The (100) surface of HfNiSi3 (Cmmm) (7.7 Å film) was studied in vdW-DF2, where its electronic density of states near the Fermi level (within about 0.2 eV) equals 0.375 states/eV per atom.
N1 Sc1 Sn1 Ti1(10-10) (#186) (13.7 Å film) was studied in DFT (r2SCAN), where its electronic density of states near the Fermi level (within about 0.2 eV) equals 0.575 states/eV per atom.
A sheet of Nb5Se2 (I4/mmm) (2 layers) was studied in DFT (LDA), where its electronic density of states near the Fermi level (within about 0.2 eV) equals 0.765 states/eV per atom.
The (001) surface of Mg3PtPd (Cmcm) (9.1 Å film) was studied in hybrid DFT (HSE06), where its electronic density of states near the Fermi level (within about 0.2 eV) equals 0.311 states/eV per atom.
Within DFT-PBEsol, Mo1 Rh1 Ta1 Ti1 (#216) is found to have an electronic density of states near the Fermi level (within about 0.2 eV) of 0.484 states/eV per atom, an average vF of 3.476 10⁵ m/s, a Hill shear modulus of 104.8 GPa, a Hill-averaged Young's modulus of 273.1 GPa, a C11 of 416.9 GPa and a C12 of 138.9 GPa.
As1 Sc2 (#189) was studied in DFT (r2SCAN), where its electronic density of states near the Fermi level (within about 0.2 eV) equals 1.062 states/eV per atom.
The (100) face of cobalt ditelluride (CoTe2) (#12) (9.6 Å film) was studied in hybrid DFT (HSE06), where its electronic density of states near the Fermi level (within about 0.2 eV) equals 0.455 states/eV per atom.
Within DFT (r2SCAN), Cu1 Sb1 Se1(100) (#31) (5.7 Å film) is found to have an electronic density of states near the Fermi level (within about 0.2 eV) of 0.206 states/eV per atom.
Ge1 Pt2 Si2(100) (#11) (11.9 Å film) was studied in v2-sregTM, where its electronic density of states near the Fermi level (within about 0.2 eV) equals 0.417 states/eV per atom.
The (0001) face of palladium (Pd) (#166) (20.4 Å film) was studied in DFT-PBEsol, where its electronic density of states near the Fermi level (within about 0.2 eV) equals 2.268 states/eV per atom.
Within hybrid DFT (HSE06), Ta8 W1(100) (#139) (9.8 Å film) is found to have an electronic density of states near the Fermi level (within about 0.2 eV) of 0.697 states/eV per atom.
Within DFT-PBEsol, Co1 Ti2(100) (#140) (8.7 Å film) is found to have an electronic density of states near the Fermi level (within about 0.2 eV) of 1.307 states/eV per atom.